r2SCAN meta-GGA run on ZnRuO4 (No. 82) finished: crystallographic density Dx = 3.33 g/cc, E_hull (compound itself excluded from the hull) = 204 meV atom⁻¹, E_coh per atom = 4.15 eV per atom
r2SCAN+D4 run on Ta2NbTe6 (No. 8) finished: crystallographic density Dx = 8.34 g/cc, E_hull (compound itself excluded from the hull) = 11 meV atom⁻¹, total DOS at the Fermi energy = 0.35 per eV per atom